{"compound": "an O vacancy near the interface of amorphous SiO2 on amorphous InGaZnO4 (model 2)", "system": "5.4 Å into the amorphous SiO2 from interface 1, total charge 0, reaction: Si-Si + H2 → Si-H + H-Si", "method": "DFT (r2SCAN)", "remark": "one path at one site in one model; may include a change elsewhere in the stack; not checked against measurements", "energy of the initial state with respect to the neutral site plus free H2 [eV]": 0.30, "ΔETS vs. neutral site + H2(g) [eV]": 2.41, "FS energy referenced to the separated reactants, neutral site and gas-phase H2 [eV]": -0.16}
{"compound": "oxygen vacancy (V_O) close to the interface between amorphous ZrO2 and amorphous SiO2", "system": "5.4 Å into the amorphous SiO2 from interface 1, total charge 0, reaction: Si-Si + H2 → Si-H + H-Si", "method": "r2SCAN+rVV10", "remark": "one path at one site in one model; may include a change elsewhere in the stack; not checked against measurements", "energy of the initial state with respect to the neutral site plus free H2 [eV]": 0.29, "ΔETS vs. neutral site + H2(g) [eV]": 2.68, "FS energy referenced to the separated reactants, neutral site and gas-phase H2 [eV]": 0.38}
{"compound": "an O vacancy near the interface of SiO2 on Si0.75Ge0.25(001) strained to Si", "system": "5.7 Å into the amorphous SiO2 from interface 1, total charge 0, reaction: Si-Si + H2 → Si-H + H-Si", "method": "RPBE", "remark": "one path at one site in one model; not checked against measurements", "energy of the initial state with respect to the neutral site plus free H2 [eV]": 0.95, "ΔETS vs. neutral site + H2(g) [eV]": 2.70, "FS energy referenced to the separated reactants, neutral site and gas-phase H2 [eV]": -0.19}
{"compound": "regular zinc-oxygen bond near the interface of amorphous Al2O3 on amorphous InGa3Zn2O8", "system": "0.5 Å into the amorphous InGa3Zn2O8 from interface 2, total charge 0, reaction: Zn-O + H2 → Zn-H + H-O", "method": "hybrid DFT (HSE06)", "remark": "one path at one site in one model; the H2 is bound to the site; the start is hardly a minimum; not checked against measurements", "energy of the initial state with respect to the neutral site plus free H2 [eV]": 1.24}